Computed values

[r²SCAN+rVV10] clean Cu(111), surface Cu atom (bonded to 9 Cu, and to Al of the adsorbate; 0.1 Å below the adsorbate-free surface's top heavy atom) beside intact adsorbed Al(OMe)3, coverage 1.14 per nm²: shortest bond length Cu-Cu = 2.44 Å, longest bond length Cu-Cu = 2.59 Å, bond length Cu-Al (to the adsorbate) = 2.46 Å